Calculated properties

r2SCAN run on Y4Ni2SnGe4 (C2/m, No. 12) finished: first-neighbor distance r(Ni–Ge) = 2.36 angstrom, first-neighbor distance r(Sn–Ge) = 2.91 angstrom, first-neighbor distance r(Y–Ge) = 2.92 angstrom
r2SCAN run on Ba2ThO4 (Pbam) finished: first-neighbor distance r(Th–O) = 2.28 angstrom, first-neighbor distance r(Ba–O) = 2.67 angstrom
r2SCAN run on Ca3NiC4 (C2/m, No. 12) finished: NN C–C separation = 1.30 angstrom, first-neighbor distance r(Ni–C) = 1.81 angstrom, first-neighbor distance r(Ca–C) = 2.51 angstrom
r2SCAN run on lintisite (Na3LiTi2Si4O14·2H2O) finished: first-neighbor distance r(H–O) = 0.97 angstrom, first-neighbor distance r(Si–O) = 1.59 angstrom, first-neighbor distance r(Ti–O) = 1.82 angstrom, first-neighbor distance r(Li–O) = 2.00 angstrom, first-neighbor distance r(Na–O) = 2.32 angstrom
r2SCAN run on LaAu2O4 (I41/a, No. 88) finished: first-neighbor distance r(Au–O) = 2.08 angstrom, first-neighbor distance r(La–O) = 2.52 angstrom
r²SCAN+U+rVV10 run on RbTlFeBr4 (P21, No. 4) finished: first-neighbor distance r(Fe–Br) = 2.42 angstrom, first-neighbor distance r(Tl–Br) = 3.32 angstrom, first-neighbor distance r(Rb–Br) = 3.37 angstrom
r2SCAN run on Ti2AuAl (P4/mmm, No. 123) finished: first-neighbor distance r(Ti–Al) = 2.84 angstrom, first-neighbor distance r(Ti–Au) = 2.86 angstrom
r2SCAN run on Y4PtIn (F-43m) finished: first-neighbor distance r(Y–Pt) = 2.86 angstrom, NN In–In separation = 3.25 angstrom, first-neighbor distance r(Y–In) = 3.26 angstrom
r²SCAN+rVV10 run on La6AsTe5 (C2/m, No. 12) finished: first-neighbor distance r(La–As) = 3.02 angstrom, first-neighbor distance r(La–Te) = 3.21 angstrom
r²SCAN+rVV10 run on C10H13ClN4O5S2 (P-1) finished: first-neighbor distance r(C–Cl) = 1.72 angstrom
r2SCAN run on CaMgAg4 (F-43m, No. 216) finished: NN Ag–Ag separation = 2.78 angstrom, first-neighbor distance r(Mg–Ag) = 3.27 angstrom, first-neighbor distance r(Ca–Ag) = 3.28 angstrom
r2SCAN run on Nd2US5 (Pnma, No. 62) finished: first-neighbor distance r(U–S) = 2.67 angstrom, first-neighbor distance r(Nd–S) = 2.90 angstrom
r²SCAN+U run on Na5Ni2(CO3)2(PO4)2 (Pm, No. 6) finished: first-neighbor distance r(C–O) = 1.24 angstrom, first-neighbor distance r(P–O) = 1.52 angstrom, first-neighbor distance r(Ni–O) = 1.93 angstrom, first-neighbor distance r(Na–O) = 2.28 angstrom
r2SCAN run on Np2Ir3Zn (R-3m, No. 166) finished: first-neighbor distance r(Ir–Zn) = 2.58 angstrom, first-neighbor distance r(Np–Ir) = 2.98 angstrom
r²SCAN+U run on BaLaFe2O6 (Fm-3m, No. 225) finished: first-neighbor distance r(Fe–O) = 1.97 angstrom, first-neighbor distance r(Ba–O) = 2.78 angstrom, first-neighbor distance r(La–O) = 2.78 angstrom
r2SCAN run on SrInSn3 (Pnma, No. 62) finished: NN Sn–Sn separation = 2.93 angstrom, first-neighbor distance r(In–Sn) = 3.08 angstrom, first-neighbor distance r(Sr–Sn) = 3.56 angstrom
r2SCAN run on Rb2Zn3PtF12 (R-3m, No. 166) finished: first-neighbor distance r(Pt–F) = 1.94 angstrom, first-neighbor distance r(Zn–F) = 1.96 angstrom, first-neighbor distance r(Rb–F) = 2.92 angstrom
r2SCAN run on Cu2RhIn (P4/mmm, No. 123) finished: NN Cu–Cu separation = 2.68 angstrom, first-neighbor distance r(Rh–In) = 2.68 angstrom
r²SCAN+rVV10 run on Sn(SO4)2 (C2/m, No. 12) finished: first-neighbor distance r(S–O) = 1.42 angstrom, first-neighbor distance r(Sn–O) = 2.04 angstrom
r2SCAN run on Cs3BiF6 (P21/c, No. 14) finished: first-neighbor distance r(Bi–F) = 2.27 angstrom, first-neighbor distance r(Cs–F) = 2.89 angstrom
r2SCAN run on Ni15AlSn4 (P4/mmm, No. 123) finished: first-neighbor distance r(Ni–Al) = 2.48 angstrom, NN Ni–Ni separation = 2.48 angstrom, first-neighbor distance r(Ni–Sn) = 2.59 angstrom
r²SCAN+rVV10 run on Al(NH3)2I3 (C2/m, No. 12) finished: first-neighbor distance r(N–H) = 1.02 angstrom, first-neighbor distance r(Al–N) = 1.99 angstrom, first-neighbor distance r(Al–I) = 2.72 angstrom
r²SCAN+U+rVV10 run on CuSiF6·4H2O (P21/c, No. 14) finished: first-neighbor distance r(H–O) = 0.98 angstrom, first-neighbor distance r(Si–F) = 1.67 angstrom, first-neighbor distance r(H–F) = 1.70 angstrom, first-neighbor distance r(Cu–O) = 1.96 angstrom
r2SCAN run on Pa4OsRh3 (Pmm2) finished: first-neighbor distance r(Pa–Os) = 2.78 angstrom, first-neighbor distance r(Pa–Rh) = 2.78 angstrom
r²SCAN+U run on LiCd2CrF8 (Cmmm, No. 65) finished: first-neighbor distance r(Li–F) = 1.89 angstrom, first-neighbor distance r(Cr–F) = 1.92 angstrom, first-neighbor distance r(Cd–F) = 2.19 angstrom
r2SCAN run on LaPtCu4 (F-43m, No. 216) finished: NN Cu–Cu separation = 2.50 angstrom, first-neighbor distance r(La–Cu) = 2.97 angstrom, first-neighbor distance r(Pt–Cu) = 2.97 angstrom
r2SCAN run on K2Cr2US6 (C2/m, No. 12) finished: first-neighbor distance r(Cr–S) = 2.46 angstrom, first-neighbor distance r(U–S) = 2.68 angstrom, first-neighbor distance r(K–S) = 3.12 angstrom
r²SCAN+rVV10 run on C10H20CuN2O4 (P1) finished: first-neighbor distance r(N–H) = 1.02 angstrom, first-neighbor distance r(H–C) = 1.09 angstrom, first-neighbor distance r(C–O) = 1.24 angstrom, first-neighbor distance r(Cu–O) = 1.93 angstrom
r2SCAN run on CaAgIn6 (Cmmm, No. 65) finished: first-neighbor distance r(Ag–In) = 2.88 angstrom, NN In–In separation = 3.04 angstrom, first-neighbor distance r(Ca–In) = 3.31 angstrom
r2SCAN run on LaBi2O6 (P-31m, No. 162) finished: first-neighbor distance r(Bi–O) = 2.17 angstrom, first-neighbor distance r(La–O) = 2.48 angstrom
r²SCAN+U run on Ca3W2Si3O12 (Ia-3d, No. 230) finished: first-neighbor distance r(Si–O) = 1.64 angstrom, first-neighbor distance r(W–O) = 2.13 angstrom, first-neighbor distance r(Ca–O) = 2.41 angstrom
r2SCAN run on NbRh2Pd2 (Cmcm, No. 63) finished: first-neighbor distance r(Nb–Rh) = 2.69 angstrom, first-neighbor distance r(Rh–Pd) = 2.70 angstrom